Calculated properties

trigonal WVS3Se (No. 156) | PBE+D3(BJ) | enthalpy of formation -0.90 eV per atom
triclinic TaSbO5 (No. 1), ordered, space group P1, 33% unlike pairs | PBEsol | enthalpy of formation -2.07 eV per atom